Calculated properties

Within DD-r2SCAN, the (C_Si + Vac_Si) complex in c-silicon (most stable configuration of each charge state) is found to have a lowest principal value of the elastic dipole (positive if it expands the crystal) (charge +1, Fermi level at the valence band top) of -21.6 eV, a middle principal value of the elastic dipole (positive if it expands the crystal) (charge +1, Fermi level at the valence band top) of -21.6 eV and a highest principal value of the elastic dipole (positive if it expands the crystal) (charge +1, Fermi level at the valence band top) of -0.3 eV. a threefold-coordinated N with a dangling bond (bonded to three Ga) near the SiO2/GaN(1-100) interface (0.8 Å into the GaN from interface 1, total charge 0, reaction: N• + H2 → N-H + H) was studied in r2SCAN+rVV10 + transition-state theory with a kT/h prefactor (remark: one path at one site in one model; the products have a lower arrangement; not checked against measurements), where its log10 of the zero-point-corrected reverse rate per second (at 125 °C) equals 8.0 and its log10 of the zero-point-corrected reverse rate per second (at 400 °C) equals 10.3.